MEAM (force field) run on CoFe₄Mn₂ [R3m] finished: elastic constant C44 = 40.30 GPa, Poisson's ratio (Hill average) = 0.367, longitudinal speed of sound in a polycrystal = 5.468 km/s, transverse speed of sound in a polycrystal = 2.503 km/s, elastic Debye temperature = 368.4 K
r2SCAN run on CaNb2Ru3 [P4/mmm], Mo substituting for Nb, 1 in 8 finished: substitution energy = 1.4 eV
HSE06 run on ZrNbRuC [P-6m2], Ti substituting for Nb, 1 in 8 finished: density of states within about 0.4 eV of the Fermi level = 0.474 states/eV per atom
HSE06 run on CoNiSi [Pnma], (110) surface, 7.3 Å film (remark: doubtful: it includes the strain energy of another functional's geometry) finished: surface energy = 0.9 J/m2